| formula | case | theory | remark | result |
|---|---|---|---|---|
| MeSH adsorbed on bare α-MoO3(010) | 0.77 intact molecules per nm² | r2SCAN+rVV10 | the gap nearly closes, so it's sensitive to the cell and method | adsorbate charge state from Bader charge analysis (net charge, electron gain negative) 0.10 e; adsorbate-induced shift of the vacuum level -0.40 eV |
| Al₂O₃ film on the As-terminated GaAs(001) substrate | model's 2 As atoms bonded to two Ga and one As in the GaAs in a stack | PBEsol on HSE06 geometries | atoms' shifts narrowly missed their lab check; one small model of the interface | mean As 3d chemical shift (initial state) from the average binding energy in the bulk-like GaAs region 0.11 eV; lowest value of the initial-state As 3d core-level shift (CLS) with the mean line inside the GaAs set to zero 0.07 eV; maximum As 3d BE shift in the initial-state approximation, referenced to the mean BE inside the GaAs 0.16 eV |